First-principles data

We ran PBEsol on Co_Ir in Y2IrNi3 (space group R-3m, rhombohedral) (1 in 4) and found that its electronic density of states near the Fermi level (within about 0.4 eV) is 0.849 states/eV per atom, its spin polarization near E_F is -3.12 %, its total spin magnetic moment of the cell is 0.515 μB and its maximum atom-resolved spin moment is 0.241 μB.
When Au_S (site 1 of 3) in hafnium trisulfide (space group P21/m, monoclinic) (1 in 24) is calculated with PET-OMat-S+D3(BJ) (machine-learned potential), the substitution energy is 1.40 eV.
When O′3-type Na3SbCo2O6 (010) (13.6 Å film) is calculated with r²SCAN+rVV10, the net magnetic moment μ is 0.50 μB/atom.
We ran LDA on the (11-20) surface of Sn4SbP2 (space group R-3m) (10.2 Å film) and found that its work function is 4.43 eV.
When V_Ag^{0} (site 2 of 2) in AuAg3 (space group I4/mmm, tetragonal) (32-atom cell, Au-rich) is calculated with r2SCAN, the defect formation energy is 0.79 eV.
When Ba3FeNb2O9 (space group P-3m1, trigonal) is calculated with r2SCAN, the spin polarization near E_F is -98.00 % and the maximum atom-resolved spin moment is 3.709 μB.
We ran HISS+SOC on MgCd2S2Te (11-20) (space group P3m1, trigonal) (4.2 Å film) and found that its electron affinity (EA) is 3.12 eV.
We ran MACE-MPA-0 (machine-learned potential) on LaLu3Al4O12 (space group Im-3m) (remark: doubtful: the cell and its end members may not have kept one structure) and found that its mixing energy relative to LaAlO3 and LuAlO3 in the Pm-3m structure is 11.07 meV per atom.
When Ba_La in LaScC (space group Pmmn, orthorhombic) (1 in 12) is calculated with r²SCAN+D3(BJ)-ATM, the electronic density of states near the Fermi level (within about 0.4 eV) is 0.790 states/eV per atom.
We ran r2SCAN on Ga substituting for Al (next to 12 Ti) in Ti8Al3 (space group C2/m) (1 in 9) and found that its electronic density of states near the Fermi level (within about 0.4 eV) is 0.978 states/eV per atom.
We ran PET-OMAD-S (machine-learned potential) on Ba3Sr2Ca (space group Cmmm) and found that its incompressibility is 10 GPa.
When the (001) surface of NiTi (space group P21/m) (13.9 Å film) is calculated with HSE12s, the work function is 4.12 eV.